{"formula": "Al3Pt2", "sg": "#164", "case": "free-standing [2-1-10] nanowire (d = 0.98 nm), 20 atoms/cell, cell formula Al12Pt8, 300 K, I ∥ wire axis", "xc": "PBEsol on rescaled r2SCAN geometries", "remark": "not checked against measurements; partly reconstructed from the ideal cut", "G_ball (ΔEF = -0.2 eV) [G₀]": 6.57, "G_ball (ΔEF = -0.1 eV) [G₀]": 8.45, "G_ball (ΔEF = +0.1 eV) [G₀]": 5.82, "G_ball (ΔEF = +0.2 eV) [G₀]": 5.92}
{"formula": "ferroelectric LiTaO3", "sg": "R3c", "case": "interstitial Ag", "xc": "DFT (r2SCAN)", "remark": "a lower state may be missing; the spin is unsure; the guest may have taken a host atom's site", "Ag site-projected magnetic moment inside the PAW augmentation sphere, defect charge +3 [μB]": 0.72, "Ag site-projected magnetic moment inside the PAW augmentation sphere, defect charge +2 [μB]": 0.44}